Computed values

optB86b-vdW on r2SCAN geometries gives vacancy-assisted vanadium migration in tantalum diboride (P6/mmm, no. 191) (on Ta's site, paired with a vacancy of Ta) a μ(V) in the lowest-energy state of 0.19 μ_B.
PBEsol on r2SCAN geometries predicts that vacancy-assisted vanadium migration in Ta2AlC (P6_3/mmc, no. 194) (on Al's site, paired with a vacancy of Al) has a V magnetic moment at the saddle point of 0 μ_B.